First-principles data

| crystal | symmetry | system | theory | remark | E_vac − E_F [eV] |
|---|---|---|---|---|---|
| zinc indium sulfide (ZnIn2S4) | - | Hg replacing In (4-fold site) in a sheet, substituted fraction x = 1/8 | r2SCAN+rVV10 | doubtful | 5.87 |
| hexagonal Au1 P1 Sr1(11-20) surface | P63/mmc, no. 194 | 6.5 Å thick | GGA-PBEsol | - | 3.90 |
| BaPdCuSi | R3m | (11-20) surface, 6.3 Å film | r²SCAN | - | 2.79 |
| Pt4NiAg | P4/mmm | (101) surface, 10.7 Å film | r2SCAN+rVV10 | - | 5.04 |
| Pt3Ni | I4/mmm | (100) surface, 3.8 Å film | r²SCAN | doubtful | 5.56 |
| orthorhombic As1 Sc5 Se4(100) surface | Immm, no. 71 | 7.6 Å thick | HSE | - | 3.38 |
| Rh2In2Sn | P4/mbm | (101) surface, 11.4 Å film | HSE | - | 4.44 |
| Hf2ZrNi | P4/mmm | (110) surface, 11.2 Å film | GGA-PBEsol | - | 3.89 |
| Ca2RuZn6 | P-3m1 | (0001) surface, 17.4 Å film | r2SCAN+SOC | - | 3.78 |
| Y5Sc4Rh4 | I4/m | (101) surface, 7.8 Å film | GGA-PBEsol | - | 3.11 |
| Sr2NiGe | R3m | (11-20) surface, 6.3 Å film | HSE | - | 2.74 |
| NiAs-type cobalt monoantimonide(11-20) surface | P63/mmc, no. 194 | 3.8 Å thick | r2SCAN+SOC | - | 4.63 |